According to ωB97M-V/SMD//B3LYP-D4, the intermediate for Al-N bond breaking in aqueous HCl etching of AlN (cluster model AlCl2(H2O)-NHAl(OH)2(H2O)) (3 further explicit waters, etchant at 1 mol/L, its parts already together, a path on which the metal first binds the new group; at this point: with the bond whole and a new group other than water on the metal) has a Wiberg index of the scissile Al–N bond to the leaving group of 0.44, an IAO charge on the central Al atom of 1.09 e and a net atomic charge of the leaving N from IAO population analysis of -1.03 e.
According to DFT-HSE06, La on Ca's site in CaF2 [Fm-3m] (net spin 1 μB at charge 0 and 0 μB at charge -1, in a metastable form at charge 0) (remark: such values missed their lab check) has a 0 K emission peak width (FWHM) for capture of a VBM hole by the -1 charge state of 0.56 eV.
At the DFT-r2SCAN level, Fe-on-Ga substitution at the As-core perfect 60° dislocation of GaAs [No. 216] (Burgers vector 1/2⟨110⟩, line along ⟨110⟩, glide plane (111), core structure: glide set, with a 5/7 ring and a single period, one defect per 16.0 Å of line) shows a dNN(Fe), bulk, q = -1 of 2.42 Å, a Löwdin partial charge of Fe in the bulk for the -1 charge state of 0.96 e and a local magnetic moment of Fe in the bulk host, charge state -1 (Hirshfeld partitioning) of 3.33 μB.
At the r²SCAN + transition-state theory with a kT/h prefactor level, a Si dangling bond (backed by three Si) near the interface of HfSiO4 on Si(001) (0.5 Å into the Si from interface 2, the lower (001) face of Si against HfSiO4, total charge -1, reaction: Si-H → H in one of that atom's back bonds) (remark: one path at one site in one model; a carrier stays in the bands, so the reacting atoms have another charge; the same calculation in HSE06 missed its lab check) shows a log10(kf/s⁻¹) with zero-point energy correction at 125 °C of -6.4 and a log10(kf/s⁻¹) with zero-point energy correction at 400 °C of 1.7.
According to r²SCAN with HSE06 band edges, an Ag-for-Al substitution in ordered Ga0.125Al0.875N [No. 8] (chemically ordered alloy, 2a site, 4 N neighbors, mean bond length 1.90 Å) (remark: a further charge may be stable) has a maximum stable charge state, q_max of 1 e and a lowest stable defect charge state of -2 e.
At the optB88-vdW//rev-vdW-DF2 level, the reaction 2 Cu(s) + Cu(P(CH3)3)(acac)(g) → Cu3P(s) + 3 C(s) + CO2(g) + 4 CH4(g) (acac: acetylacetonate) (remark: this method missed its lab check, putting depositions too far uphill) shows an electronic energy of reaction of -2.23 eV, a ΔG_rxn (200 °C, each gas at 1 bar) of -4.86 eV, a ΔG_rxn (300 °C, each gas at 1 bar) of -5.36 eV and a ΔG_rxn (400 °C, each gas at 1 bar) of -5.83 eV.
At the RPBE on r²SCAN+rVV10 geometries level, individual Nb atom on a free-standing 1H-WSe2 membrane with a defect cut from its upper face by removing one W and three Se atoms bonded to it (remark: the same calculation in r2SCAN+rVV10 missed its lab check) shows a binding strength at the deepest site, measured from the isolated atom (positive if bound) of 7.94 eV and an energy of the lowest-energy site referenced to the adatom on the pristine sheet of -6.71 eV.
According to ωB97M-V//ωB97X-D3(BJ), an intermediate of the gas-phase oxidative addition RhCp + PH3 → RhH(PH2)Cp (total spin 1, having the pre-existing bonds as well as the new ones) (remark: not checked against measurements) has a H(298 K) − ΣH(free reactants, 298 K) of -99.0 kJ mol⁻¹.
At the DD-RSH-CAM level, a Si-for-Zr substitution in ordered Hf0.5Zr0.5O2 [No. 2] (alloy with ordered site occupancies) (remark: the carriers may be the host's own; a charge may not be stable; a further charge may be stable) shows a maximum stable charge state, q_max of 2 e.
According to HSE06 ΔSCF on r²SCAN geometries, a Be-for-Si substitution neighboring a Ga-for-Si substitution in 4H-SiC (4H polytype, charge -1, on the Si site with 4 C at 1.89 to 1.90 Å, atom: Be with 4 C at 1.82 to 2.20 Å, part of the defect) (remark: such values missed their lab check, which had only other elements; the ground state's spin is unsure) has a Be 1s binding energy minus that of beryllium substituting for silicon in charge state -2 of 0.89 eV.
According to r²SCAN with a full core hole, an O atom (of a hydroxyl; neighbours Zn at 2.01 Å (which has 4 O), Zn at 2.01 Å (4 O), Zn at 2.04 Å (4 O); H at 0.977 Å; 0.98 Å from the defect) at interstitial H (charge +1; as a hydroxyl; nearest metals Zn at 2.4 Å, Zn at 2.5 Å, Zn at 2.6 Å, Zn at 2.6 Å and Ga at 2.8 Å) in a-Ga-Zn-O (cation ratio Ga:Zn = 1:5) (broadened by 1 eV, energy scale aligned to the experimental peak of ZnO) (remark: such values missed their lab check; a learned potential made the glass) has an O K-edge absorption threshold (taken at a cross-section of 0.25 Mb) of 533.97 eV, an O K-edge XAS intensity-weighted average energy (IWAE, 528–548 eV) of 539.47 eV and an O K-edge XAS peak position (only peak) of 538.7 eV.
According to RPBE on rescaled r²SCAN geometries, a freestanding (0001) thin film (t = 3.01 nm) of Ti [No. 194] (13-layer slab at 300 K, current in the [11-20] direction) (remark: not checked against measurements; functionals differ widely on its moments) has a ballistic Landauer conductance per unit width at μ − EF = -0.2 eV of 22.5 G₀/nm, a ballistic Landauer conductance per unit width at μ − EF = -0.1 eV of 21.8 G₀/nm, a ballistic Landauer conductance per unit width at μ − EF = +0.1 eV of 29.8 G₀/nm and a ballistic Landauer conductance per unit width at μ − EF = +0.2 eV of 39.8 G₀/nm.